Calculated properties

InGaZnO4 in the amorphous state, O atom (bonded to 1 In, 1 Ga and 2 Zn at 1.86 to 2.19 Å), undefected host, quenched structure no. 2 | r2SCAN (remark: such values missed their lab check; a learned potential made the glass) | ¹⁷O quadrupole coupling C_Q (eQV_zz/h) 4.81 MHz | ηQ 0.67